First-principles data

LaCu2, (110) film, about 13 Å thick, with Au for the outermost Cu by DFT-HSE06 => theoretical band gap 0.00 eV
HfZr3Nb, (010) film, about 14 Å thick (on the ordered crystal's own axes), with Ta for the outermost Zr by HSE03 => theoretical band gap 0.00 eV
Hg3Se2Te (No. 157) by M06 (remark: doubtful: the k-mesh, or the interpolation on it, may be too coarse) => theoretical band gap 0.65 eV
Tl4NiPtBr8 (No. 139) by PBE0 => theoretical band gap 2.93 eV
TaWGe2Si2 (No. 123), (110) surface, 11.6 Å thick layer by DFT-PBEsol => theoretical band gap 0.00 eV
Mg3Ge2 (No. 96), (100) surface, 8.0 Å thick layer by DFT-PBEsol => theoretical band gap 0.00 eV
Cr3Al4 (I4/mmm), (100) surface, 6.0 Å film by DFT-PBEsol => theoretical band gap 0.00 eV
IrBiS (Pca21), (100) surface, 6.1 Å film by HISS+SOC => theoretical band gap 0.83 eV
V4Cr5 (No. 139), (110) surface, 18.3 Å thick layer by HISS => theoretical band gap 0.00 eV
Fe6PdNi5 (No. 65), (010) surface, 10.6 Å thick layer by DFT-HSE06 => theoretical band gap 0.00 eV
WPt2Cu (No. 65) by DFT-HSE06 => theoretical band gap 0.00 eV
Au3InGaSb (No. 11) by DFT-HSE06 => theoretical band gap 0.00 eV